Simulation summary

Task: estimate the r²SCAN+rVV10 result for the reaction Cr(acac)3* → Cr vacancy + Cr(acac)3(g) at a top Cr atom (originally bonded to 5 F) on CrF3(01-12) (5-fold-coordinated site) (1.27 nm² slab cell) (remark: not checked against measurements; a state may be metastable; crowded by its periodic images; includes a rearrangement of the surface).
Answer: desorption energy of the etch product 3.75 eV

Q: What does r²SCAN molecular dynamics give for the Ga PKA in GaP (gallium(III) phosphide) (space group F-43m) (single 27.1 eV recoil along [-1 0.15 0.55] in a 144-atom cell at 0 K, 4-fold P coordination, launched 46° from the vector to a bonded neighbour, initial line of flight passing 1.1 Å from the P atom 4.4 Å ahead)?
A: The kinetic energy of the struck atom (at 654.74 fs) is 0.05 eV and the kinetic energy of the struck atom (at 978.23 fs) is 0.10 eV.

Q: What does optB86b-vdW on r²SCAN geometries give for tungsten impurity atoms dissolved in Ag (elemental silver) (space group Fm-3m) (remark: the same calculation in r2SCAN missed its lab check on differences between solutes)?
A: The equilibrium activation energy of diffusion by vacancies, from its most stable site is 2.21 eV.

Q: What does RPBE//rev-vdW-DF2 give for N2H4* on CH2CHCHCH2-precovered Mo(110), 1.8 CH2CHCHCH2 nm⁻² (slab cell with a surface area of 1.12 nm²) (remark: the same calculation in rev-vdW-DF2 missed its lab check on clean surfaces; the layer has a lower arrangement that the search missed)?
A: The adsorption energy (negative if bound) is -0.47 eV and the change in adsorption energy from the clean surface (positive if weaker) is 0.45 eV.

Task: estimate the RPBE result for interfacial Cl at coincident Cu(111)/W(110) (one impurity atom per 1.11 nm², near-coincidence match of 10:8 surface cells, in-plane rotation 5.3°, misfit accommodated by straining the tungsten -0.3% and -2.3%) (remark: not checked against measurements; an idealized interface, with no sites tried inside the W).
Answer: segregation energy from a substitutional site in bulk Cu (negative if bound) (most stable site) -0.28 eV

Task: estimate the PBEsol ΔSCF on r²SCAN+rVV10 geometries result for an F atom (bonded to Mo; F-Mo 1.84 Å) of intact adsorbed MoF6 on clean m-HfO2(001) (coverage 0.95 × 10¹⁴ cm⁻²) (remark: its lab check passed, but had no case like this; the surface is metastable, as it has a lower form; partly dissociated, with a bond stretched by over 18%; at best metastable, as a reacted form is lower; a bond of the surface opens; less sure, as electrons probably drifted into a level that the hole pulls down).
Answer: core-level F 1s binding energy (from the vacuum level of the adsorbate-free surface, calibrated to one measured line) 690.56 eV

Task: estimate the r2SCAN result for 3C-SiC:Se (F-43m, 1.56% of C sites, [Se] = 7.6×10²⁰ cm⁻³) (neutral dopants on a regular lattice, r2SCAN cell of the dopant-free crystal, SOC off) (remark: the same calculation in HSE06 missed its lab check; the Fermi level is uncertain).
Answer: Fermi level above the valence band edge 2.189 eV

Task: estimate the HSE06 result for a substitutional copper impurity at the hafnium site in hafnon (hafnium orthosilicate) (charge 0, spin 3/2, about Cs symmetry, nucleus: O with 1 Si at 1.67 Å and 1 Hf at 2.15 Å, 2.88 Å from the atom with the most spin) (remark: a lower, rearranged state exists; the ground state is unsure).
Answer: isotropic ¹⁷O hyperfine coupling a -16.9 MHz, axial ¹⁷O hyperfine coupling b (A∥ = a + 2b) -39.2 MHz, quadrupole coupling eQVzz/h of ¹⁷O -12.9 MHz, field-gradient asymmetry η 0.67, net spin on the atom (in its Voronoi cell) 0.746 electrons and net s spin on the atom (in its PAW sphere) 0.012 electrons

Q: What does HISS give for one Cl atom replacing one O atom in amorphous In-Ga-Zn oxide (In:Ga:Zn atomic ratio 2:1:1) (remark: a learned potential made the glass; not checked against measurements; a lower hop is often missed; one hop doesn't show how mobile it is)?
A: The standard deviation over sites of the lowest single-hop barrier (charge +1, Cl moves to another place) is 0.82 eV.

Task: estimate the r²SCAN+rVV10 result for the band of the rock of SiH2 bonded to C and Ge (mixed with the rock of CH3 bonded to Si; one mode per cell) at the reacting site after the step SiH3CH3(g) → SiH2CH3* + H* (at the two atoms of one dimer (bare Ge and bare Ge)) on Si(001)-(2×1):H surface (termination intact outside the sites involved) (2.4 nm² per periodic cell) (remark: not checked against measurements; the product may have lower forms).
Answer: infrared intensity (per cell, field normal to the surface) 1.6 km/mol

Q: What does r²SCAN on HSE06 geometries give for the hydrogen-hydrogen pair (H_i–H_i) in cubic yttrium(III) oxide (space group Ia-3) (charge +1, spin 1/2, about C1 symmetry, nucleus: Y with 6 O at 2.28 to 2.30 Å and 1 H at 2.44 Å, 2.44 Å from the atom with the most spin) (remark: this charge is never the stable one)?
A: The net spin on the atom (in its Voronoi cell) is -0.002 electrons.

Task: estimate the HSE06 ΔSCF result for a Ga atom (bonded to 2 O at 1.95 Å and 1 Sb at 2.61 Å; 0.4 Å into the GaSb from the interface) in a stack of Ga-terminated GaSb(001)/Al2O3 heterostructure (remark: atoms' shifts narrowly missed their lab check; one small model of the interface).
Answer: core-level Ga 2p binding-energy shift (relative to the mean line inside the GaSb) 0.88 eV

Q: What does optB88-vdW//rev-vdW-DF2 give for the reaction Hdmap* → dmap* + H* on Al/Cu-terminated θ-CuAl2(101) (Hdmap: 1-dimethylamino-2-propanol, dmap: 1-dimethylamino-2-propoxide) (remark: the same calculation in rev-vdW-DF2 missed its lab check)?
A: The activation barrier from the adsorbed reactant is 0.34 eV and the energy of the transition state relative to the gas-phase reactant is -1.19 eV.

Q: What does HSE06 give for Be on Ga's site next to Ca on Ga's site in wurtzite GaN (space group P63mc) (charge -1, spin 1/2, about C1 symmetry, nucleus: Ca with 4 N at 2.20 to 2.25 Å, part of the defect, 2.25 Å from the atom with the most spin) (remark: the isotropic part lacks core polarization)?
A: The principal ⁴³Ca hyperfine value (smallest in size) is -17.4 MHz, the principal ⁴³Ca hyperfine value (middle in size) is -17.4 MHz and the principal ⁴³Ca hyperfine value (largest in size) is -38.0 MHz.

Task: estimate the rev-vdW-DF2 result for CH2OH* on Ru(0001) with C5H5 preadsorbed at 1.3 nm⁻² (slab cell with a surface area of 1.59 nm²).
Answer: shortest bond from adsorbate C to surface Ru 2.14 Å, shortest bond from adsorbate O to surface Ru 2.27 Å, longest C-H bond length within the adsorbate 1.15 Å, C-O bond length within the adsorbate 1.48 Å and O-H bond length within the adsorbate 0.98 Å

Task: estimate the RPBE result for CoAl (cobalt monoaluminide) (space group Pm-3m) (under [221] uniaxial tensile stress) (remark: the same calculation in r2SCAN missed its lab check; in r2SCAN an instability sets in before the peak).
Answer: ideal tensile strength (first peak of the true stress) 26.7 GPa

Q: What does HSE06 on r²SCAN geometries give for a Ga atom (bonded to 4 O; 2.92 Å from the defect) at an O vacancy holding one H (charge -1; as H on metal; the missing O was bonded to 3 Ga; nearest metals Ga at 1.8 Å, Ga at 1.8 Å, Ga at 2.0 Å, Ga at 3.3 Å and Ga at 3.6 Å) in amorphous indium-gallium oxide (1:5 In:Ga) (remark: such values missed their lab check; a learned potential made the glass; metals trap two of the electrons, and in HSE06 such forms are almost never as stable as charge +1)?
A: The quadrupole coupling C_Q of ⁷¹Ga is -26.6 MHz.

Task: estimate the HSE06 on r²SCAN geometries result for an O atom (bonded to 3 In; 3.65 Å from the defect) at an O vacancy with one H 2.9 Å away (charge -1; as H on metal; the missing O was bonded to 1 In and 2 Ga; the metals nearest to the vacant site are Ga at 1.4 Å, Ga at 1.6 Å, In at 2.2 Å, Ga at 2.8 Å and Ga at 3.5 Å) in amorphous InGaZnO_x (In/Ga/Zn molar ratio 2/3/1) (remark: such values missed their lab check; a learned potential made the glass; metals trap two of the electrons, and in HSE06 such forms are almost never as stable as charge +1).
Answer: quadrupole coupling C_Q of ¹⁷O 5.91 MHz

Task: estimate the PBEsol on HSE06 geometries result for a substitutional lithium impurity at the aluminum site in 2H-aluminium nitride (charge 0, spin 1, about Cs symmetry, nucleus: Al with 4 N at 1.87 to 1.89 Å, 1.89 Å from the atom with the most spin, mean of 2 alike).
Answer: net spin on the atom (in its Voronoi cell) 0.000 electrons

Q: What does PBEsol ΔSCF on r²SCAN geometries give for the boron-germanium pair (B_Si–Ge_Si) in 4H-carborundum (4H polytype, charge -1, on the Si site with 4 C at 1.89 to 1.90 Å, atom: Ge with 4 C at 1.96 to 1.98 Å, part of the defect) (remark: such values missed their lab check)?
A: The core-level Ge 2p binding-energy shift (relative to Ge on Si's site at charge 0) is -0.49 eV.

Task: estimate the binary-encounter-Bethe (BEB) theory on G0W0 levels//ωB97X-D3(BJ) result for gaseous CF3CF=CHF (name: (Z)-1,2,3,3,3-pentafluoropropene) (remark: not checked against measurements).
Answer: electron energy at the peak of the ionization cross section 112 eV

Q: What does r²SCAN+rVV10 with HSE06 band edges give for a substitutional iridium impurity at the germanium site in ordered GeSe0.75S0.25 (space group P-1) (ordered alloy, Wyckoff position 2i with 1 S and 2 Se neighbors at an average distance of 2.53 Å) (remark: spin-orbit coupling matters here, and is left out; less sure for a partly filled d or f shell; a charge may not be stable)?
A: The transition level above valence band (-2/-3) is 1.15 eV and the transition level below conduction band (-2/-3) is 0.31 eV.

Task: estimate the TASK result for an As vacancy near the interface of Al2O3 on cation-terminated In0.5Ga0.5As(001) (IF 1, upper cation-terminated (001) In0.5Ga0.5As face against Al2O3, depth 4.9 Å in In0.5Ga0.5As, NN: 2 Ga, 2 In) (remark: one site in one model; includes a wider rearrangement of the stack; not converged with the cell's size; the same calculation in HSE06 missed its lab check).
Answer: effective correlation energy U (charge +2) -0.48 eV, effective correlation energy U (charge +1) 1.53 eV, effective correlation energy U (charge 0) -0.23 eV and effective correlation energy U (charge -1) 0.56 eV

Task: estimate the r2SCAN result for O on As's site next to Sn on Ga's site in zinc-blende GaAs (space group F-43m) (charge 0, atom: Sn with 3 As at 2.67 Å and 1 O at 2.99 Å, part of the defect).
Answer: Bader charge of Sn (ground state) 0.59 e

Q: What does B3LYP-D4/C-PCM give for the first transition state in the aqueous cleavage of the Ga-O bond of Ga(OH)2(H2O)-OZn(OH)(H2O)2 (a cluster model of an oxide of In, Ga, Zn or Sn, such as IGZO or ITO) by HF with H3O⁺ (3 further explicit waters, etchant at 1 mol/L, its parts already together, a path on which the metal first binds the new group; at this point: Ga-F forms)?
A: The magnitude of the imaginary frequency is 104 cm-1 and the Ga-F distance (forming bond) is 2.579 Å.

Task: estimate the HSE06 result for the germanium-germanium pair (Ge_Zr–Ge_Zr) in baddeleyite (zirconium oxide) (charge -1, spin 1/2, about C1 symmetry, nucleus: Ge with 5 O at 1.85 to 1.97 Å, part of the defect, 4.15 Å from the atom with the most spin) (remark: this charge is never the stable one).
Answer: quadrupole coupling eQVzz/h of ⁷³Ge -26.8 MHz, field-gradient asymmetry η 0.84, net spin on the atom (in its Voronoi cell) 0.001 electrons and net s spin on the atom (in its PAW sphere) 0.001 electrons

Task: estimate the rev-vdW-DF2 result for the reaction SiCl2* → SiCl* + Cl* on Si-terminated Mo3Si(110) precovered with 14.8 F per nm² (1.35 nm² cell) (remark: this method missed its lab check on clean surfaces' barriers; the surface itself rearranges; the layer rearranges into a higher form than its reference, and a lower one may exist; the layer has a lower arrangement that the search missed; the barrier may be too high, as the path starts above the reactants' lowest state; counts from the reactant's rearranged layer; the top may be too high, as its layer is in a higher form than the reactant's; may include a further rebuilding of the surface; only an estimate, as no saddle converged).
Answer: reverse activation barrier from the separately adsorbed products 1.08 eV

Q: What does optB88-vdW//rev-vdW-DF2 give for SiF3I* → SiF2I* + F* on Co/Si-terminated CoSi2(110) (remark: the same calculation in rev-vdW-DF2 missed its lab check; the path may rise further; only an estimate, as no saddle converged)?
A: The activation barrier from the adsorbed reactant is 0.32 eV and the energy of the transition state relative to the gas-phase reactant is -0.27 eV.

Task: estimate the r2SCAN result for a Zn atom (bonded to 4 O; 3.34 Å from the defect) at interstitial H (charge +1; as a hydroxyl; nearest metals Ga at 2.2 Å, Ga at 2.4 Å, Ga at 2.6 Å, Ga at 3.1 Å and Zn at 3.3 Å) in amorphous gallium-zinc oxide (2:1 Ga:Zn) (remark: not checked against measurements; a learned potential made the glass; without the cell's charged background, about 0.2 eV higher per unit of positive charge; with the core hole its sign may differ).
Answer: initial-state Zn 1s binding-energy shift (relative to its element's mean in the defect-free film) -0.48 eV and initial-state Zn 1s binding-energy shift (relative to the same atom without the defect) 0.15 eV

Task: estimate the r2SCAN result for an O atom (bonded to 1 Ga and 2 Zn; 2.86 Å from the defect) at an O vacancy holding one H (charge +1; as H on metal; the missing O was bonded to 1 Ga and 2 Zn; nearest metals Zn at 1.8 Å, Ga at 1.8 Å, Ga at 2.8 Å, Zn at 2.9 Å and Zn at 3.4 Å) in amorphous InGaZnO_x (In/Ga/Zn molar ratio 1/3/6) (remark: such values missed their lab check; a learned potential made the glass).
Answer: quadrupole coupling C_Q of ¹⁷O -3.53 MHz and field-gradient asymmetry η 0.71

Task: estimate the RPBE on r²SCAN geometries result for vacancy-mediated migration of indium in NbB2 (niobium diboride) (space group P6/mmm) (substituting for Nb, as a complex with a vacant Nb site) (remark: not checked against measurements).
Answer: solute-vacancy binding energy (positive if they attract) 0.19 eV

Task: estimate the HSE06-D3(BJ)//r²SCAN+rVV10 result for the ligand transfer F* + HBr → Br* + HF, which hands Br to a top Si atom (originally bonded to 3 O and 1 F) on amorphous SiO2 (4.1 F nm⁻²) (1.45 nm² slab cell) (remark: not checked against measurements; one patch of a glass that a learned potential made; the surface is metastable, as it has a lower form).
Answer: adsorption energy before reaction (negative if bound) -0.38 eV, reaction energy (from the separated reactants to the separated products) 0.52 eV, reaction energy (from the separated reactants to the adsorbed products, before desorption) 0.37 eV and desorption energy of the gaseous product 0.15 eV